Formula & Space group & Case & Theory & Remark & Result \\
\hline
ZrNbO4 & I41md & - & r2SCAN & - & spin-wave stiffness constant D 710 meV Å²; exchange stiffness 3.8 pJ/m \\
1L-ZrSe₃/Sb(011̄2) & - & - & r²SCAN+rVV10 & the sheet didn't stay whole & vacuum-level shift ΔE_vac upon sheet adsorption 0.990 eV \\
Mg5Te4Se & P3m1 & holes & r²SCAN + spin-orbit coupling & - & S (300 K, doping 1e+18 cm⁻³) 386 uV/K; S (300 K, doping 1e+19 cm⁻³) 191 uV/K; S (300 K, doping 1e+20 cm⁻³) 75 uV/K; S (300 K, doping 1e+21 cm⁻³) 44 uV/K \\
CoP2O7 & P21 & - & HSE06 & - & theoretical band gap 2.43 eV \\
SrNb2O6 & P21/c & Mn on Nb's site, site 4e at 0.01 0.53 0.14 & r²SCAN with HSE06 band edges & - & double acceptor level (1−/2−) above Ev 3.28 eV; double acceptor level (1−/2−) below Ec 1.25 eV \\
ZrO₂ & Pca2₁, No. 29 & interstitial Cu atom & r²SCAN with HSE06 band edges & further charges may be stable & triple donor level (3+/2+) below Ec 4.61 eV \\
InZnGeAs₃ & Cm, No. 8 & - & HSE06 + spin-orbit coupling & - & S (undoped, 300 K) -278 uV/K; S (undoped, 600 K) -161 uV/K; S (undoped, 900 K) -126 uV/K \\
Zn₂CoZr & Cmcm, No. 63 & - & r²SCAN + spin-orbit coupling & - & magnetocrystalline anisotropy constant 0.54 MJ/m³; magnetic anisotropy ΔE 0.21 meV per magnetic atom \\